First-principles data

| compound | space group | system | method | result |
|---|---|---|---|---|
| skutterudite iridium triantimonide | - | under uniaxial strain of +0.8% in the [111] direction | MACE-MPA-0+D3(BJ) (machine-learned potential) | strain energy 0.741 meV/atom; stress along the uniaxial loading direction (positive for tension) 1.187 GPa |
| In2Ga3AsN4 | P1, triclinic | under uniaxial strain of +2.4% in the [001] direction | DFT-PBEsol | strain energy 4.568 meV/atom; stress along the uniaxial loading direction (positive for tension) 4.159 GPa |
| LaPbAlNbO6 | F-43m | -4.5% biaxial strain in the (001) plane | PET-MAD-S 1.6 (machine-learned potential) | strain energy 57.63 meV/atom; average in-plane stress (σ_xx + σ_yy)/2 (tensile > 0) -18.52 GPa |
| 2H-SnS2 | P-3m1 | +3% biaxial strain in the (0001) plane, other dimensions held | PBEsol+D3(BJ) | strain energy 19.24 meV/atom; average in-plane stress (σ_xx + σ_yy)/2 (tensile > 0) 4.590 GPa |
| indium nitride (InN) | - | biaxially strained by +2% in the (0001) plane | PBE+D3 | strain energy 8.405 meV/atom; average in-plane stress (σ_xx + σ_yy)/2 (tensile > 0) 4.136 GPa |
| In3Al2As5 | R3m, rhombohedral | biaxially strained by +2% in the (0001) plane | GFN1-xTB (tight binding) | strain energy 5.255 meV/atom; average in-plane stress (σ_xx + σ_yy)/2 (tensile > 0) 1.678 GPa |
| YSc2InN4 | I-4m2, tetragonal | -3% [110] uniaxial strain, lateral dimensions fixed | DFT-PBEsol | strain energy 13.54 meV/atom; stress along the uniaxial loading direction (positive for tension) -11.75 GPa |
| MoSTe | - | two-dimensional structure, +2% in-plane biaxial strain | AM05 | strain energy 10.82 meV/atom; average in-plane stress (tensile positive) 2.541 N/m |
| Co2GeSi | P21, monoclinic | biaxially strained by +2% in the (001) plane | DFT-PBEsol | strain energy 9.382 meV/atom; average in-plane stress (σ_xx + σ_yy)/2 (tensile > 0) 6.538 GPa |
| orthorhombic perovskite barium zirconium sulfide | - | biaxially strained by +2% in the (100) plane | PET-OMAD-S (machine-learned potential) | strain energy 4.668 meV/atom; average in-plane stress (σ_xx + σ_yy)/2 (tensile > 0) 1.537 GPa |
| rutile germanium dioxide | - | biaxially strained by +1% in the (001) plane | DFT-PBE | strain energy 1.529 meV/atom; average in-plane stress (σ_xx + σ_yy)/2 (tensile > 0) 2.889 GPa |
| HfZrSnGeO8 | Pm, monoclinic | under uniaxial strain of -0.5% in the [001] direction | PET-OMat-S (machine-learned potential) | strain energy 0.142 meV/atom; stress along the uniaxial loading direction (positive for tension) -0.739 GPa |